Task: estimate the DFT-LDA result for polar o-HfO₂ with 3.12% of the cations replaced by Sr and 1.56% of the O sites left vacant as compensation ((111) film, +2% biaxial strain, Hf₃₁SrO₆₃ SQS cell, single domain, axis 1 = long axis, axis 3 ∥ P (fluorite reference)) (remark: not checked against measurements).
Answer: substrate-clamped piezoelectric constant d33,f in the out-of-plane direction -0.46 pm/V

Q: What does PBEsol + non-self-consistent spin-orbit coupling on rescaled r2SCAN geometries give for a free-standing 0.76 nm diameter [001] nanowire of PtSi [Pnma] (18 atoms per repeat, as Pt9Si9, 300 K, current along the wire) (remark: not checked against measurements; partly reconstructed from the ideal cut)?
A: The ballistic quantum conductance at ΔEF = -0.2 eV is 1.92 G₀, the ballistic quantum conductance at ΔEF = -0.1 eV is 1.69 G₀, the ballistic quantum conductance at ΔEF = +0.1 eV is 2.07 G₀ and the ballistic quantum conductance at ΔEF = +0.2 eV is 1.97 G₀.

Task: estimate the scalar-relativistic ωB97M-V result for an isolated system of one neutral gallium atom and one neutral yttrium atom (b = 0 trajectory on the lowest electronic state found, as a function of relative translational energy) (remark: not checked against measurements).
Answer: distance of closest approach r0 at E = 1 eV 2.149 Å, distance of closest approach r0 at E = 3 eV 1.947 Å, distance of closest approach r0 at E = 10 eV 1.658 Å, distance of closest approach r0 at E = 30 eV 1.378 Å, distance of closest approach r0 at E = 100 eV 1.081 Å and distance of closest approach r0 at E = 300 eV 0.830 Å

Task: estimate the HSE06-D3(BJ)//r2SCAN+rVV10 result for the reaction Si-H* + MoCl5 → Si-Cl* + MoHCl4 at a full inhibitor layer of butylphosphonic acid (bound by BuPO3H2 + H* → PC4H10O3* + H2; 5.1 per nm²) on Si(100)-(2×1), with one H on each dimer atom (1.18 nm² cell) (remark: not checked against measurements; a surface atom is drawn up, over an unknown barrier; from a constrained structure, not a true saddle; its electronic state is in doubt; other bonds change too).
Answer: transition-state level, with the zero of energy at the separated reactants 2.12 eV, ΔE‡ (from the adsorbed state) 2.70 eV and transition-state energy difference between the inhibited and uninhibited surfaces (inhibited − uninhibited, each at its best site) 2.38 eV

Task: estimate the PBEsol on r2SCAN geometries result for Ge substituting for Rh at the unstable stacking fault for 1/6[112̄] slip on (111) in Rh (metallic rhodium) [Fm3̄m, #225] (remark: not checked against measurements).
Answer: E_seg at the site nearest the fault plane, negative for binding -0.169 eV

Q: What does ωB97X-D3(BJ) give for the saddle point of the gas-phase Si(OCH₃)₃(CH₂CH₂CH₃) + SiH(OSiH₃)₃ → SiH(OCH₃)₂(CH₂CH₂CH₃) + Si(OCH₃)(OSiH₃)₃ reaction (singlet path; second reactant: a molecular model of a hydride; surface modeled: silica)?
A: The distance between the Si and O atoms of the bond being broken is 1.97 Å, the MBO(Si–O) for the breaking bond is 0.46, the distance between the Si and H atoms of the bond being broken is 1.83 Å, the MBO(Si–H) for the breaking bond is 0.29, the length of the forming Si–H bond is 1.60 Å and the Mayer bond order of the incipient Si···H bond is 0.59.

Q: What does r2SCAN+rVV10 give for polar o-Hf₀.₅Zr₀.₅O₂ with 6.25% of the cations replaced by La and 1.56% of the O sites left vacant as compensation ((111) film, equibiaxial strain +3%, one SQS realization, cell contents Hf₁₅Zr₁₅La₂O₆₃) (remark: not checked against measurements)?
A: The mean static dielectric constant at fixed strain is 36.2, the out-of-plane static dielectric constant at fixed strain is 33.4, the tr(ε∞)/3 is 4.83, the κ along the long axis a (static, fixed strain) is 23.6, the strain-clamped static dielectric constant εbb is 31.3 and the static dielectric constant parallel to the polarization axis c at constant strain is 53.8.

Q: What does r2SCAN+rVV10 give for the band of the Si-O stretch of O bonded to Hf and Si (the lower in wavenumber of 2 such; one mode per cell) at the reacting site after the step O-H* + O-Hf(C5H5)(NMe2)2* → (O)2Hf(C5H5)(NMe2)* + HNMe2 (earlier: HfCp(NMe2)3 binds at O-H and loses NMe2 as HNMe2) on amorphous SiO2 with 4.1 OH per nm² (1.5 nm² cell) (remark: such values missed their lab check in r2SCAN+rVV10; one small patch, and a learned potential made the glass; the product may have lower forms)?
A: The harmonic frequency is 931 1/cm and the ω_harm (D in place of H) is 931 1/cm.